{"formula": "Ca5La3Ni2Ti4N12", "sg": "Amm2", "xc": "r2SCAN", "remark": "the magnetic order is undecided", "total magnetic moment per atom [μB/atom]": 0.04}
{"formula": "calcium tantalum tungsten carbide (CaTaWC)", "sg": "Amm2", "xc": "r2SCAN", "total magnetic moment per atom [μB/atom]": 0.01}
{"formula": "cobalt tin oxide (CoSnO4)", "sg": "P2/c", "xc": "r2SCAN+U+rVV10", "total magnetic moment per atom [μB/atom]": 0.00}
{"formula": "lutetium zinc oxide (Lu2Zn2O5)", "sg": "I41/a", "xc": "r2SCAN", "total magnetic moment per atom [μB/atom]": 0.00}
{"formula": "nickel iron oxide (Ni2Fe2O5)", "sg": "C2/m", "xc": "r2SCAN+U", "total magnetic moment per atom [μB/atom]": 0.00}
{"formula": "Cu3Nb2N3S", "sg": "P3m1", "xc": "r2SCAN+rVV10", "total magnetic moment per atom [μB/atom]": 0.00}
{"formula": "cesium silver sulfide (Cs5AgS2)", "sg": "P21/c", "xc": "r2SCAN", "total magnetic moment per atom [μB/atom]": 0.00}
{"formula": "Ta5SiC4", "sg": "P63/mmc", "xc": "PBEsol", "total magnetic moment per atom [μB/atom]": 0.00}
{"formula": "Li5Fe7O3F13", "sg": "P1", "xc": "r2SCAN+U", "remark": "the magnetic order is undecided", "total magnetic moment per atom [μB/atom]": 0.43}
{"formula": "barium copper nitride (BaCu4N2)", "sg": "P1", "xc": "r2SCAN", "total magnetic moment per atom [μB/atom]": 0.02}
{"formula": "cesium tungsten arsenide (Cs6WAs4)", "sg": "P-43m", "xc": "r2SCAN", "total magnetic moment per atom [μB/atom]": 0.00}
{"formula": "AcBN2", "sg": "P-1", "xc": "r2SCAN+rVV10", "total magnetic moment per atom [μB/atom]": 0.00}